Computed values

compound	symmetry	system	theory	remark	result
SiF4	C2/c	-	rVV10	doubtful: two programs disagree under rVV10	hole mass (harmonic mean over directions) 7.027 m_e
trigonal LaAlWO6	No. 149	-	GGA-PBEsol	doubtful	hole mass (harmonic mean over directions) 1.690 m_e
orthorhombic ordered Hg0.5Mg0.5Se	No. 36	with the lattice vectors of CdMgSe2	r²SCAN	-	hole mass (harmonic mean over directions) 0.558 m_e
rhombohedral Al6SbAs5	No. 146	-	HLE17	-	hole mass (harmonic mean over directions) 0.332 m_e
AgAuCdSiS4	I-4	-	GAM	-	hole mass (harmonic mean over directions) 1.024 m_e
monoclinic ordered Rb0.4Na0.6Br	No. 12	+1% [001] uniaxial strain, lateral dimensions fixed	r²SCAN	doubtful: differences from other cells or methods may come from unequal k-meshes, smearings or other settings	hole mass (harmonic mean over directions) 1.405 m_e; energy relative to the unstrained cell 0.299 meV/atom; uniaxial stress, positive in tension 0.263 GPa
thiourea (CH4N2S) phase VI	-	-	rVV10	-	hole mass (harmonic mean over directions) 2.185 m_e
trigonal CdPtF6	No. 163	-	r²SCAN	doubtful	hole mass (harmonic mean over directions) 6.182 m_e
Ba3In2P4	C2/c	-	r²SCAN	-	hole mass (harmonic mean over directions) 0.437 m_e
pyrite PtN2	-	uniaxial strain ε = +0.5% along [001]	GGA-PBEsol	doubtful	hole mass (harmonic mean over directions) 0.266 m_e
triclinic CuV2O6	No. 2	uniaxial strain ε = +1% along [001]	HSE	doubtful	hole mass (harmonic mean over directions) 2.620 m_e
defect chalcopyrite CdAl2S4	-	-	GLLB-SC	doubtful	hole mass (harmonic mean over directions) 1.973 m_e